Calculated properties

formula & space group & case & functional & remark & result & lab value \\
\hline
AlN with 6.25% cation-site Zr doping compensated by 2.08% cation-site vacancies in the layered-hexagonal (h-BN-type) phase, layers held planar & - & epitaxially strained to the (0001) plane of the wurtzite phase at -2% biaxial strain, single Al$_{44}$Zr$_3$N$_{48}$ SQS & HSE06 on r2SCAN+rVV10 geometries & not checked against measurements & energy relative to the wurtzite film 464.9 meV per formula unit & - \\
Co & No. 194 & (20$\bar{2}$1) face, miscut from (10$\bar{1}$1), no reconstruction, short first interlayer spacing on the terrace, lowest-energy step-edge termination (PBEsol), minimum coordination number 8 at Co & r2SCAN+rVV10 on rescaled PBEsol geometries & not checked against measurements & work function 4.82 eV & Co (phase not stated): work function 5 eV (typical literature value) \\